the gas-phase dissociative ionization e⁻ + CFCl2Br → CCl2Br⁺ + F + 2 e⁻ was studied in ωB97M-V//ωB97X-D3(BJ), where its thermochemical threshold energy at 0 K equals 12.43 eV.
Within B2GP-PLYP-D3(BJ)//ωB97X-D3(BJ), the gas-phase dissociative electron attachment e⁻ + TeCl(NEtMe) → TeCl + NEtMe⁻ (remark: not checked against measurements) is found to have a thermochemical threshold energy at 0 K of 1.43 eV.